Computed values

SevenNet-0 (machine-learned potential) predicts that a neutral vacant indium site in orthorhombic InLiO (space group Cmmm) (-0.8% biaxial strain in the (110) plane of the ordered structure, 24-atom supercell, referenced to the pure elements) has a defect formation energy of 0.25 eV.
MACE-MPA-0 (machine-learned potential) gives a neutral vacant oxygen site (site 2 of 3) in orthorhombic RuIr3O8 (space group Cmmm) (24-atom cell, chemical potentials of the pure elements) a defect formation energy of 3.79 eV.
LAK predicts that a neutral vacant titanium site in rock-salt titanium nitride (space group Fm-3m) (supercell of 32 atoms, under nitrogen-rich conditions) (remark: doubtful: it includes the strain energy of another functional's geometry) has a defect formation energy of -1.07 eV.
GGA-PBE gives a neutral zirconium antisite on the germanium site (site 2 of 2) in tetragonal HfZrGe2O8 (space group I-4) (24-atom cell, chemical potentials of the pure elements) (remark: doubtful: it includes the strain energy of another functional's geometry) a defect formation energy of -4.57 eV.
MACE-MPA-0 (machine-learned potential) gives a neutral N interstitial in Sc2In2GaN5 (space group Cm) (30-atom cell, from the pure elements) a defect formation energy of 2.16 eV.
PW91 gives a neutral Ti vacancy in rutile TiO2 (space group P42/mnm) (24-atom cell, O-rich) a defect formation energy of 4.99 eV.
GGA-PBEsol gives a neutral vacant silicon site in orthorhombic titanium monosilicide (space group Cmmm) (supercell of 32 atoms, under titanium-rich conditions) a defect formation energy of 1.04 eV.
SevenNet-l3i5+D3(BJ) (machine-learned potential) gives a neutral Li interstitial in GeSSe (space group C2) (36-atom cell, from the pure elements) a defect formation energy of -2.09 eV.